First-principles data

Formula  Symmetry  System  Method  Remark  Result
LiBa2CuP2  P-6m2  (11-20) surface, 8.6 Å film  DFT-r2SCAN  -  ionization potential 2.91 eV
monoclinic BaGeO7SiZn2  P2_1/m, no. 11  -  DFT-r2SCAN  -  calculated E_gap 3.58 eV
orthorhombic IrLa2Pd (010) surface  Amm2, no. 38  7.9 Å slab  mBEEF  doubtful: it includes the strain energy of another functional's geometry  surface formation energy 0.93 J/m²
tetragonal B2NP (100) surface  P-4m2, no. 115  13.0 Å slab  PBEsol+D3(BJ)  -  ionization potential 4.83 eV
IrCo2Pt  P4/nmm  (100) surface, 3.7 Å film  DFT-r2SCAN  doubtful: it includes the strain energy of another functional's geometry  surface formation energy 2.25 J/m²
rhombohedral Cl6LiTiTl2  R-3, no. 148  -  DFT-r2SCAN  doubtful: the run may have ended in a false, metastable or unconverged electronic or spin state  electronic DOS in a window of about ±0.2 eV centered on the Fermi energy 0.501 states/eV per atom
trigonal Al2C4W3Zr3  P-3m1, no. 164  neutral Al-on-C antisite defect (site 1 of 2), cell size N_atoms = 48  DFT-r2SCAN  -  average displacement of first-nearest-neighbor atoms away from the defect site 0.212 Å; displacement d_max of the most displaced host atom 0.256 Å
monoclinic Li2MgO4Ru  P2/m, no. 10  neutral vacant O site (next to 3 Li, 1 Mg and 2 Ru), 32-atom supercell, elemental reference states  DFT-HSE06  doubtful: it includes the strain energy of another functional's geometry  formation energy 4.25 eV